HCl-mediated Y–O bond scission in the Y2O3 model cluster Y(OH)F(H2O)-OY(OH)2(H2O) in water, pathway with the new ligand coordinating to the metal first, 3 additional explicit waters, preformed etchant complex at 1 mol/L by ωB97M-V/SMD//B3LYP-D4 (remark: this method missed its lab check; includes the metal's uptake of water; the metal may hold too few waters; forms with a further bridge, which can be much lower, were left out) -> Gibbs free energy of the reactant complex relative to the separated reactants at 25 °C -120.3 kJ/mol, ΔG‡(TS1) vs. separated reactants (Y–Cl formation, 25 °C) -106.7 kJ/mol, Gibbs energy with respect to the infinitely separated reactants of the intermediate with the bond intact and a new group other than water coordinated to the metal at 25 °C -141.1 kJ/mol, ΔG of TS2 vs. separated reactants (Y–O cleavage, 25 °C) -90.5 kJ/mol, relative free energy of the product complex (PC) at 25 °C, with the sum of the isolated reactants set to zero -97.4 kJ/mol
aqueous cleavage of the Si-H bond of Si(SiH3)3-H (a cluster model of silicon) by HF2⁻ with NH4⁺, explicit solvation by 3 extra waters, 1 molar etchant in preassociated form, associative channel by LC-ωPBE-D3(BJ)/SMD//B3LYP-D4 (remark: this method missed its lab check) -> Gibbs free energy of the reactant complex relative to the separated reactants at 25 °C 26.3 kJ/mol, ΔG‡(TS1) vs. separated reactants (Si–F formation, 25 °C) 87.0 kJ/mol, Gibbs free energy of the intermediate (adduct) relative to the separated reactants at 25 °C 78.4 kJ/mol, ΔG(separated reactants → TS2) for Si–H bond cleavage with transfer of H at 25 °C 91.5 kJ/mol, relative free energy of the product complex (PC) at 25 °C, with the sum of the isolated reactants set to zero -24.2 kJ/mol
Si-N cleavage reaction in silicon nitride wet etching by aqueous H2F3⁻ (model cluster Si(NH2)2F-NHSiH3), microsolvated by 3 extra waters, 1 mol/L etchant, associative route by PBE0-D3(BJ)/SMD//B3LYP-D4 (remark: this method missed its lab check) -> Gibbs free energy of the reactant complex relative to the separated reactants at 25 °C 10.4 kJ/mol, ΔG‡(TS1) vs. separated reactants (Si–F formation, 25 °C) 37.9 kJ/mol, relative Gibbs energy of intermediate 1 (adduct, 25 °C, separated reactants = 0) -34.8 kJ/mol, free energy of the hydrogen-transfer transition state TS2 with respect to the isolated reactants at 25 °C -22.9 kJ/mol, Gibbs free energy of the second intermediate (adduct) relative to the separated reactants at 25 °C -40.5 kJ/mol, ΔG(TS3, Si–O formation) vs. separated reactants at 25 °C -9.7 kJ/mol
the aqueous cleavage of the Si-Br bond of SiH(SiH3)2-Br (a cluster model of silicon after a halogen's etch) by acid hydrolysis with H3O⁺, 3 further explicit waters, etchant at 1 mol/L, associative path by r2SCAN-D4/SMD//B3LYP-D4 (remark: this method missed its lab check; probably too high, as the hydronium must stay beside the bond) -> Gibbs free energy of the reactant complex relative to the separated reactants at 25 °C 37.9 kJ/mol, Gibbs free energy of the intermediate (adduct) relative to the separated reactants at 25 °C 53.8 kJ/mol, Gibbs free energy of TS2 (Si–Br bond cleavage with H transfer) relative to the separated reactants at 25 °C 53.1 kJ/mol, relative free energy of the product complex (PC) at 25 °C, with the sum of the isolated reactants set to zero 45.2 kJ/mol
the aqueous cleavage of the Si-O bond of Si(CH3)(OH)2-OSiH3 (a cluster model of a low-k organosilicate) by NH2O⁻, 3 further explicit waters, etchant at 1 mol/L, associative path by ωB97M-V/SMD//B3LYP-D4 (remark: this method missed its lab check) -> Gibbs free energy of the reactant complex relative to the separated reactants at 25 °C -25.0 kJ/mol, ΔG‡(TS1) vs. separated reactants (Si–O formation, 25 °C) 22.8 kJ/mol, Gibbs free energy of the intermediate (adduct) relative to the separated reactants at 25 °C 10.0 kJ/mol, ΔG of TS2 vs. separated reactants (Si–O cleavage, 25 °C) 31.0 kJ/mol, relative free energy of the product complex (PC) at 25 °C, with the sum of the isolated reactants set to zero -8.3 kJ/mol
Ge–Si bond cleavage in GeH2(SiH3)-SiH3 (SiGe cluster model) by HO2⁻ in aqueous solution with the anion's O–O bond left intact, 3 additional explicit water molecules, 1 M etchant, direct pathway without adduct formation by LC-ωPBE-D3(BJ)/SMD//B3LYP-D4 (remark: this method missed its lab check) -> Gibbs free energy of the reactant complex relative to the separated reactants at 25 °C 17.9 kJ/mol, intermediate free energy referenced to the free reactants (bond broken, entering group bonded to the centre, 25 °C) 129.0 kJ/mol, free energy of the hydrogen-transfer transition state TS2 with respect to the isolated reactants at 25 °C 127.5 kJ/mol, relative free energy of the product complex (PC) at 25 °C, with the sum of the isolated reactants set to zero 31.9 kJ/mol
HF-mediated Sn–O bond scission in the SnO2 model cluster Sn(OH)3-OSn(OH)3 in water, 2 extra explicit H2O, [etchant] = 1 M, incoming ligand coordinates to the metal first by LC-ωPBE-D3(BJ)/SMD//B3LYP-D4 (remark: this method missed its lab check; includes the metal's uptake of water; the metal may hold too few waters; forms with a further bridge, which can be much lower, were left out) -> Gibbs free energy of the reactant complex relative to the separated reactants at 25 °C -30.5 kJ/mol, G(TS1) − G(separated reactants) for Sn–F bond formation with H transfer at 25 °C -26.9 kJ/mol, Gibbs energy with respect to the infinitely separated reactants of the intermediate with the bond intact and a new group other than water coordinated to the metal at 25 °C -93.2 kJ/mol, ΔG of TS2 vs. separated reactants (Sn–O cleavage, 25 °C) -50.3 kJ/mol, relative free energy of the product complex (PC) at 25 °C, with the sum of the isolated reactants set to zero -54.2 kJ/mol
the aqueous cleavage of the Si-H bond of Si-H on the dimer of a nine-atom cage cut from Si(100) and capped with H (a cluster model of silicon) by OH⁻, 3 further explicit waters, etchant at 1 mol/L, associative path by ωB97M-V/SMD//B3LYP-D4 (remark: this method missed its lab check) -> Gibbs free energy of the reactant complex relative to the separated reactants at 25 °C 29.1 kJ/mol, ΔG‡(TS1) vs. separated reactants (Si–O formation, 25 °C) 50.2 kJ/mol, relative Gibbs energy of intermediate 1 (adduct, 25 °C, separated reactants = 0) 27.7 kJ/mol, ΔG of TS2 vs. separated reactants (Si–H cleavage, 25 °C) 72.0 kJ/mol, relative Gibbs energy ΔG of INT2 (bond cleaved, incoming group bound to the central atom, 25 °C, separated reactants as zero) 59.9 kJ/mol, relative free energy of the product complex (PC) at 25 °C, with the sum of the isolated reactants set to zero -59.4 kJ/mol
Ge-Si bond breaking by F⁻(aq) in SiGe modeled as a Ge(OH)3-SiH3 cluster, microsolvated by 3 extra waters, 1 mol/L etchant, associative route by LC-ωPBE-D3(BJ)/SMD//B3LYP-D4 (remark: this method missed its lab check) -> Gibbs free energy of the reactant complex relative to the separated reactants at 25 °C 27.1 kJ/mol, ΔG‡(TS1) vs. separated reactants (Ge–F formation, 25 °C) 44.3 kJ/mol, relative Gibbs energy of intermediate 1 (adduct, 25 °C, separated reactants = 0) 40.2 kJ/mol, ΔG of TS2 vs. separated reactants (Ge–Si cleavage, 25 °C) 160.1 kJ/mol, relative Gibbs energy ΔG of INT2 (bond cleaved, incoming group bound to the central atom, 25 °C, separated reactants as zero) 148.6 kJ/mol, ΔG(TS3, H transfer) vs. separated reactants at 25 °C 150.4 kJ/mol
P–F bond cleavage in [PH(O)2-F]⁻ by OH⁻ in aqueous solution, 3 additional explicit water molecules, 1 M etchant, direct pathway without adduct formation by ωB97M-V/C-PCM//B3LYP-D4 (remark: this method missed its lab check; continuum solvation is poor at so high a charge) -> Gibbs free energy of the reactant complex relative to the separated reactants at 25 °C 28.3 kJ/mol, transition-state free energy relative to infinitely separated reactants at 25 °C (P–O bond forms as P–F bond breaks) 87.4 kJ/mol, relative free energy of the product complex (PC) at 25 °C, with the sum of the isolated reactants set to zero -41.5 kJ/mol
the aqueous oxidation of the Si-Si bond of Si(OH)F-Si on an edge of a ten-atom cage cut from silicon and capped with H, as on a (100) face (a cluster model of silicon) by H2O2, 3 further explicit waters, etchant at 1 mol/L, multistep oxidation by ωB97M-V/SMD//B3LYP-D4 (remark: this method missed its lab check) -> Gibbs free energy of the reactant complex relative to the separated reactants at 25 °C 23.6 kJ/mol, Gibbs free energy of the intermediate (adduct) relative to the separated reactants at 25 °C 44.9 kJ/mol, free energy of the second transition state (Si–O bond forming, Si–Si and O–O bonds breaking, hydrogen transfer) with respect to the isolated reactants at 25 °C 69.1 kJ/mol, relative free energy of the product complex (PC) at 25 °C, with the sum of the isolated reactants set to zero -505.8 kJ/mol
aqueous cleavage of the Sn-O bond of Sn(OH)3-OGa(OH)2(H2O) (a cluster model of an oxide of In, Ga, Zn or Sn, such as IGZO or ITO) by water, pure-water hydrolysis, 3 explicit water molecules added by r2SCAN-D4/SMD//B3LYP-D4 (remark: this method missed its lab check; includes the metal's uptake of water; the metal may hold too few waters; forms with a further bridge, which can be much lower, were left out) -> Gibbs free energy of the reactant complex relative to the separated reactants at 25 °C -74.7 kJ/mol, ΔGTS relative to the free reactants for Sn–O bond scission at 25 °C -31.2 kJ/mol, relative free energy of the product complex (PC) at 25 °C, with the sum of the isolated reactants set to zero -46.2 kJ/mol
oxidation of the Ge–Si bond in the SiGe cluster model GeH2(SiH3)-SiH3 by HO2⁻ in water, 1 further explicit water, etchant at 1 mol/L, multistep oxidation by ωB97M-V/C-PCM//B3LYP-D4 (remark: this method missed its lab check; with so few waters the separated reactants lie too high, so the etchant seems too reactive) -> Gibbs free energy of the reactant complex relative to the separated reactants at 25 °C 33.8 kJ/mol, ΔG‡(TS1) vs. separated reactants (Si–O formation, 25 °C) 31.0 kJ/mol, G_rel (intermediate, scissile bond intact, 25 °C, zero at separated reactants) -21.2 kJ/mol, Gibbs energy of the second transition state relative to the separated reactants (Ge-O forms, Ge-Si breaks and O-O breaks, 25 °C) 14.3 kJ/mol, relative free energy of the product complex (PC) at 25 °C, with the sum of the isolated reactants set to zero -427.0 kJ/mol
cleavage of the Si–H bond in the Si(OSiH3)3–H cluster model of native silicon oxide by HF2⁻ in aqueous solution, microsolvated by 3 extra waters, 1 mol/L etchant, associative route by PBE0-D3(BJ)/SMD//B3LYP-D4 (remark: this method missed its lab check) -> Gibbs free energy of the reactant complex relative to the separated reactants at 25 °C 36.9 kJ/mol, Gibbs energy of the first transition state relative to the separated reactants (Si-F forms and Si-O forms, 25 °C) 94.8 kJ/mol, relative Gibbs energy of intermediate 1 (adduct, 25 °C, separated reactants = 0) 81.2 kJ/mol, Gibbs free energy of the second intermediate (adduct) relative to the separated reactants at 25 °C 41.9 kJ/mol, Gibbs energy of the third transition state relative to the separated reactants (Si-H breaks and H transfer, 25 °C) 84.0 kJ/mol, relative free energy of the product complex (PC) at 25 °C, with the sum of the isolated reactants set to zero -61.6 kJ/mol
acid-hydrolytic rupture of the Si–N linkage of Si(OH)3-NHSiF3 (a molecular model of silicon nitride) by H3O⁺ in aqueous media, microsolvated by 3 extra waters, 1 mol/L etchant, associative route by ωB97M-V/C-PCM//B3LYP-D4 (remark: this method missed its lab check; probably too high, as the hydronium must stay beside the bond) -> Gibbs free energy of the reactant complex relative to the separated reactants at 25 °C 32.9 kJ/mol, ΔG‡(TS1) vs. separated reactants (Si–O formation, 25 °C) 75.7 kJ/mol, Gibbs free energy of the intermediate (adduct) relative to the separated reactants at 25 °C 52.6 kJ/mol, Gibbs free energy of TS2 (Si–N bond cleavage with H transfer) relative to the separated reactants at 25 °C 50.6 kJ/mol, relative free energy of the product complex (PC) at 25 °C, with the sum of the isolated reactants set to zero 15.2 kJ/mol
the aqueous cleavage of the Si-O bond of Si(CH3)(OH)2-OH (a cluster model of a low-k organosilicate) by F⁻, 3 further explicit waters, etchant at 1 mol/L, associative path by ωB97M-V/SMD//B3LYP-D4 (remark: this method missed its lab check) -> Gibbs free energy of the reactant complex relative to the separated reactants at 25 °C 5.8 kJ/mol, ΔG‡(TS1) vs. separated reactants (Si–F formation, 25 °C) 56.3 kJ/mol, Gibbs free energy of the intermediate (adduct) relative to the separated reactants at 25 °C 42.7 kJ/mol, Gibbs free energy of TS2 (Si–O bond cleavage with H transfer) relative to the separated reactants at 25 °C 84.0 kJ/mol, relative free energy of the product complex (PC) at 25 °C, with the sum of the isolated reactants set to zero 31.8 kJ/mol
Si-O cleavage by aqueous HF/HCl in a Si(OH)F2-OSiH3 cluster representing SiO2, explicit solvation by 3 extra waters, 1 molar etchant in preassociated form, associative channel by LC-ωPBE-D3(BJ)/SMD//B3LYP-D4 (remark: this method missed its lab check) -> Gibbs free energy of the reactant complex relative to the separated reactants at 25 °C 24.2 kJ/mol, G(TS1) − G(separated reactants) for Si–F bond formation with H transfer at 25 °C 52.7 kJ/mol, Gibbs free energy of the intermediate (adduct) relative to the separated reactants at 25 °C 31.7 kJ/mol, Gibbs free energy of TS2 (Si–O bond cleavage with H transfer) relative to the separated reactants at 25 °C 51.1 kJ/mol, relative free energy of the product complex (PC) at 25 °C, with the sum of the isolated reactants set to zero 25.0 kJ/mol
HF-mediated Si–Ge bond scission in the SiGe model cluster Si(GeH3)F2-GeH3 in water, microsolvated by 3 extra waters, 1 mol/L etchant, associative route by LC-ωPBE-D3(BJ)/SMD//B3LYP-D4 (remark: this method missed its lab check) -> Gibbs free energy of the reactant complex relative to the separated reactants at 25 °C 29.1 kJ/mol, G(TS1) − G(separated reactants) for Si–F bond formation with H transfer at 25 °C 31.3 kJ/mol, relative Gibbs energy of intermediate 1 (adduct, 25 °C, separated reactants = 0) 20.2 kJ/mol, ΔG of TS2 vs. separated reactants (Si–Ge cleavage, 25 °C) 80.9 kJ/mol, relative Gibbs energy ΔG of INT2 (bond cleaved, incoming group bound to the central atom, 25 °C, separated reactants as zero) 79.2 kJ/mol, relative free energy of the product complex (PC) at 25 °C, with the sum of the isolated reactants set to zero -71.0 kJ/mol
aqueous-phase reaction of H3PO4 with Ge(GeH3)3–OH (germanium cluster model) that breaks the Ge–O bond, microsolvated by 3 extra waters, 1 mol/L etchant, associative route by ωB97M-V/SMD//B3LYP-D4 (remark: this method missed its lab check) -> Gibbs free energy of the reactant complex relative to the separated reactants at 25 °C 14.6 kJ/mol, Gibbs free energy of the intermediate (adduct) relative to the separated reactants at 25 °C 19.7 kJ/mol, ΔG of TS2 vs. separated reactants (Ge–O cleavage, 25 °C) 27.7 kJ/mol, relative free energy of the product complex (PC) at 25 °C, with the sum of the isolated reactants set to zero -5.1 kJ/mol
H3PO4-mediated Sn–O bond scission in the SnO2 model cluster Sn(OH)3-OSn(OH)3 in water, 3 extra explicit H2O, [etchant] = 1 M, incoming ligand coordinates to the metal first by r2SCAN-D4/SMD//B3LYP-D4 (remark: this method missed its lab check; includes the metal's uptake of water; the metal may hold too few waters; forms with a further bridge, which can be much lower, were left out) -> Gibbs free energy of the reactant complex relative to the separated reactants at 25 °C -55.7 kJ/mol, G(TS1) − G(separated reactants) for Sn–O bond formation with H transfer at 25 °C -45.5 kJ/mol, ΔG of the first intermediate (bond unbroken, new non-aqua ligand on the metal) vs. separated reactants at 25 °C -63.3 kJ/mol, Gibbs free energy of the second intermediate (bond intact, new non-water ligand on the metal) relative to the separated reactants at 25 °C -109.8 kJ/mol, relative free energy of the product complex (PC) at 25 °C, with the sum of the isolated reactants set to zero -68.2 kJ/mol
cleavage of the Si–O bond in SiH3-OH by aqueous HF, microsolvated by 3 extra waters, 1 mol/L etchant, associative route by LC-ωPBE-D3(BJ)/SMD//B3LYP-D4 (remark: this method missed its lab check) -> Gibbs free energy of the reactant complex relative to the separated reactants at 25 °C 16.9 kJ/mol, relative Gibbs energy of intermediate 1 (adduct, 25 °C, separated reactants = 0) 53.0 kJ/mol, Gibbs free energy of the second intermediate (adduct) relative to the separated reactants at 25 °C 12.3 kJ/mol, relative free energy of the product complex (PC) at 25 °C, with the sum of the isolated reactants set to zero 10.9 kJ/mol
oxidation of the Ge–Si bond in the SiGe cluster model Ge(SiH3)(OH)2-SiH3 by HO2⁻ in water, stepwise oxidation mechanism, 3 additional explicit waters, etchant concentration 1 mol/L by LC-ωPBE-D3(BJ)/SMD//B3LYP-D4 (remark: this method missed its lab check) -> Gibbs free energy of the reactant complex relative to the separated reactants at 25 °C 24.5 kJ/mol, relative Gibbs energy of intermediate 1 (adduct, 25 °C, separated reactants = 0) 13.1 kJ/mol, Gibbs energy of the second transition state relative to the separated reactants (Si-O forms and Ge-O breaks, 25 °C) 27.6 kJ/mol, Gibbs energy of the second intermediate relative to the separated reactants (with the bond whole, 25 °C) 13.5 kJ/mol, G(TS3, Ge-Si breaking) − ΣG(isolated reactants) at 25 °C 41.5 kJ/mol, Gibbs energy of the third intermediate relative to the separated reactants (with the bond broken and nothing in its place, 25 °C) 17.9 kJ/mol
aqueous-phase peroxyacetic acid oxidation of the Ge-H bond in a Ge(SiH3)3-H cluster representing SiGe, one-step oxidation pathway at c_etchant = 1 M, model with 3 additional explicit H₂O by LC-ωPBE-D3(BJ)/SMD//B3LYP-D4 (remark: this method missed its lab check) -> Gibbs free energy of the reactant complex relative to the separated reactants at 25 °C 21.7 kJ/mol, ΔG‡ relative to separated reactants (Ge-O and H-O forming, Ge-H and O-O breaking, 25 °C) 145.0 kJ/mol, relative free energy of the product complex (PC) at 25 °C, with the sum of the isolated reactants set to zero -332.5 kJ/mol
Si–N bond cleavage by H3PO4 together with H3O⁺ in the silicon nitride cluster model Si(NHSiH3)2(OH)-NHSiH3 in aqueous solution, explicit solvation by 3 extra waters, 1 molar etchant in preassociated form, associative channel by ωB97M-V/SMD//B3LYP-D4 (remark: this method missed its lab check) -> Gibbs free energy of the reactant complex relative to the separated reactants at 25 °C 9.8 kJ/mol, ΔG‡(TS1) vs. separated reactants (Si–O formation, 25 °C) 35.8 kJ/mol, relative Gibbs energy of intermediate 1 (adduct, 25 °C, separated reactants = 0) 12.3 kJ/mol, Gibbs free energy of the second intermediate (adduct) relative to the separated reactants at 25 °C -0.4 kJ/mol, free energy of the hydrogen-transfer transition state TS2 with respect to the isolated reactants at 25 °C 0.2 kJ/mol, Gibbs energy of the third reaction intermediate (adduct) minus the summed Gibbs energies of the individual reactants at 25 °C -9.8 kJ/mol